Simulation summary

1. (101) L10 FePt surface (space group P4/mmm), FePt-terminated, with FePt beneath: r2SCAN out-of-plane displacement of outer platinum atoms (positive away from the slab centre) -0.14 angstrom, out-of-plane displacement of outer iron atoms (positive away from the slab centre) 0.12 angstrom
2. (110) BCsNa2O3 surface (space group Pmmn), terminated by a half layer of Cs, with Na beneath: r2SCAN out-of-plane displacement of outer cesium atoms (positive away from the slab centre) -0.06 angstrom
3. (001) AlMn surface (space group Pmma), Mn-terminated, with 2 Al beneath: r2SCAN out-of-plane displacement of outer manganese atoms (positive away from the slab centre) 0.07 angstrom
4. (100) NdP2S7Tl surface (space group P2_1/c), Tl-terminated, with 2 S beneath: r²SCAN+rVV10 out-of-plane displacement of outer thallium atoms (positive away from the slab centre) -0.41 angstrom
5. (001) C12H12Cl4Cu2N6 surface (space group C2/c), H-terminated, with CH, H (out of CuH), C (out of C2H), C, Cl, N, C (out of CCl), CH (out of C2H), Cu (out of CuH), C and NH2Cl beneath: r²SCAN+rVV10 out-of-plane displacement of outer hydrogen atoms (positive away from the slab centre) 0.21 angstrom
6. CaMg2F6 (space group C2/m), (010) surface, ending in CaMg2F6 over CaMg2F6: r2SCAN out-of-plane displacement of outer magnesium atoms (positive away from the slab centre) -0.03 angstrom, out-of-plane displacement of outer calcium atoms (positive away from the slab centre) -0.27 angstrom
7. (100) BeCd3Se4 surface (space group P-43m), terminated by a half layer of Cd, with 2 Se beneath: r²SCAN+rVV10 out-of-plane displacement of outer cadmium atoms (positive away from the slab centre) -1.27 angstrom
8. Ba4GaO (space group P21/m), (001) surface, ending in BaO over Ba: r2SCAN out-of-plane displacement of outer barium atoms (positive away from the slab centre) 0.37 angstrom, out-of-plane displacement of outer oxygen atoms (positive away from the slab centre) -0.08 angstrom
9. SrPdWO6 (space group P312), (11-22) surface, ending in O over 2 O: r2SCAN out-of-plane displacement of outer oxygen atoms (positive away from the slab centre) -0.23 angstrom
10. (0001) Bi2SbSe3 surface (space group P-3m1), Se-terminated, with Bi, Se, Bi, Se and Sb beneath: r²SCAN+rVV10 out-of-plane displacement of outer selenium atoms (positive away from the slab centre) -0.01 angstrom
11. (112) PdPtSi2Y surface (space group P4/nmm), PtSi-terminated, with Y2Pd2Si2 beneath: r2SCAN out-of-plane displacement of outer silicon atoms (positive away from the slab centre) -0.18 angstrom, out-of-plane displacement of outer platinum atoms (positive away from the slab centre) -0.29 angstrom
12. (0001) As2Ge3Te6 surface (space group R-3m), Te-terminated, with As beneath: r²SCAN+rVV10 out-of-plane displacement of outer tellurium atoms (positive away from the slab centre) 0.00 angstrom
13. CaFe3O5 (space group Cmcm), (130) surface, ending in CaO over 2 O: r²SCAN+U out-of-plane displacement of outer oxygen atoms (positive away from the slab centre) 0.02 angstrom, out-of-plane displacement of outer calcium atoms (positive away from the slab centre) -0.04 angstrom
14. (100) BPd2 surface (space group Pnnm), terminated by a half layer of B, with 2 Pd beneath: r2SCAN out-of-plane displacement of outer boron atoms (positive away from the slab centre) -0.56 angstrom
15. (100) orthorhombic GeSr2 surface, Sr-terminated, with Sr and 2 Ge beneath: r2SCAN out-of-plane displacement of outer strontium atoms (positive away from the slab centre) -0.36 angstrom
16. (001) LaZn4 surface (space group Cmcm), terminated by a half layer of Zn, with LaZn2 beneath: r2SCAN out-of-plane displacement of outer zinc atoms (positive away from the slab centre) -0.29 angstrom